PBE run on orthorhombic ordered Ge₁.₅Si₁.₅N₄ (Imm2), v_N⁰ (site 1 of 4), 28-atom cell, from the pure elements finished: E_form = 3.60 eV
PBE run on NaCl-type scandium antimonide, Sc_Sb⁰, 32-atom cell, Sb-rich finished: E_form = 5.38 eV
HSE06@PBE run on trigonal Hf1 S6 Sn1 Zr1 (P3m1) finished: theoretical largest spacing between adjacent energy levels near the Fermi level = 1.718 eV, theoretical ε(lowest unoccupied) − ε(highest occupied) = 1.718 eV
PBEsol+D3 run on tetragonal ordered Ga₀.₅Al₀.₅P(100) slab (P-4m2), 17.5 Å film finished: conduction band minimum below the vacuum level = 4.45 eV